compound, symmetry, case, theory, remark, result, lab value
Ni3Ag6In2, "C2/m, No. 12", -, r2SCAN meta-GGA, -, atomic volume 15.9 Å³ per atom, -
TaTiCo3Cu, "R3m, No. 160", -, r2SCAN meta-GGA, -, unit-cell parameter a 4.762 Å; unit cell dimension c 11.33 Å; ρ 10.50 g/cm3; avg. NN distance r_NN 2.462 Å; minimum first-shell distance around Co 2.332 Å; distance from Co to its farthest first-shell neighbor 2.386 Å, -
C3H3IO2, "Cmce, No. 64", at 2 GPa, PBEsol0, -, calculated minimum direct band gap 4.034 eV, -
Fe3Al, "Fm-3m, No. 225", "+1.5% uniaxial strain along [110], other dimensions held", HSEsol, -, "near-Fermi-level density of states (DOS, window half-width ≈ 0.2 eV) 0.392 states/eV per atom; spin polarization near E_F -39.48 %; largest atomic spin magnetic moment 2.906 μB", "unstrained Fe3Al (ordered bcc, Fm-3m): ordered moment = 2.14 μB (for Fe, Fe site with eight Fe neighbours)"
NaLiSn4Cl10, "I422, No. 97", -, rev-vdW-DF2, doubtful: it includes the strain energy of another functional's geometry, formation energy per atom -1.30 eV per atom, -
Ca2TiO4, "I4/mmm, No. 139", -, HSE06 hybrid DFT, -, calculated minimum direct band gap 3.745 eV; median energy of optical transitions 8.783 eV, -
MnRhCoAl, P-42m, -, DFT (PBEsol), -, K_0 209 GPa, -
Rb2MgBr2Cl2, "I4/mmm, No. 139", on the lattice of Cs2MgBr2Cl2, r2SCAN+SOC, doubtful, harmonic mean of the directional hole effective masses 3.264 m_e, -
CoPtSe4, "P1, No. 1", -, r2SCAN+rVV10, -, ρ 8.272 g/cm3; avg. NN distance r_NN 2.397 Å; unit-cell parameter a 8.033 Å; b 8.052 Å; unit cell dimension c 8.819 Å, -
Ti17O47, P2/m, -, PBEsol+SOC, -, "near-Fermi-level density of states (DOS, window half-width ≈ 0.4 eV) 0.486 states/eV per atom; largest atomic spin magnetic moment 0.818 μB; magnitude of the largest atomic orbital magnetic moment 0.006 μB", -
AuAg2Sn3, "P6_3/mmc, No. 194", -, DFT (PBEsol), -, formation energy per atom -0.09 eV per atom, -
MnCo5Ga6, "Cmmm, No. 65", -, r2SCAN meta-GGA, -, total magnetic moment per atom 0.55 μ_B/atom, -
Si4H8N2S2, C2/c, -3% biaxial strain in the (100) plane, HSE06 hybrid DFT, -, calculated electronic band gap 4.38 eV, -
Ti4CoSe8, C2/m, -, PBEsol+DMFT, -, maximum long-time d-shell magnetic moment in the paramagnetic phase 1.209 μB; largest unscreened (instantaneous) d-shell local moment 1.619 μB, -
La2WO6, "Pmn2_1, No. 31", -1.5% biaxial strain in the (001) plane, rev-vdW-DF2, -, m_e* 1.40 m_e, -
Ce2S2Te, "P-3m1, No. 164", on the lattice of Lu2S2Te, PBEsol+SOC, -, largest atomic spin magnetic moment 0.805 μB; magnitude of the largest atomic orbital magnetic moment 0.791 μB, -